DFT results

| Compound | Symmetry | System | Theory | Result | measured |
|---|---|---|---|---|---|
| VO2 | I4/m | - | PBE | unit-cell edge length a 10.12 Å; c-axis lattice parameter 2.853 Å; ρ_calc 3.768 g/cc; mean NN distance 1.854 Å; minimum distance from V to any other atom 1.840 Å | a = 8.476, c = 3.824 Å (VO2 (A_H)); VO2 (P21/c): density 4.65 g/cm³ |
| Al6PAs5 | Pm | -3% biaxial strain in the (001) plane | r²SCAN | unit-cell edge length a 6.702 Å; unit cell dimension b 3.871 Å; c-axis lattice parameter 9.920 Å; ρ_calc 3.662 g/cc; mean NN distance 2.389 Å; shortest Al–neighbor distance in the first coordination shell 2.350 Å | - |
| LiAg3Rh2O6 | C2/m | +3% uniaxial strain along [001] | PBE | unit-cell edge length a 5.294 Å; unit cell dimension b 9.089 Å; c-axis lattice parameter 6.734 Å; ρ_calc 6.842 g/cc; mean NN distance 2.049 Å; shortest Rh–neighbor distance in the first coordination shell 2.003 Å | - |
| PdNi3Ge4 | Pm | -0.75% uniaxial strain along [001] | PBEsol | unit-cell edge length a 5.430 Å; unit cell dimension b 3.484 Å; c-axis lattice parameter 5.832 Å; ρ_calc 8.624 g/cc; mean NN distance 2.362 Å; shortest Pd–neighbor distance in the first coordination shell 2.420 Å | - |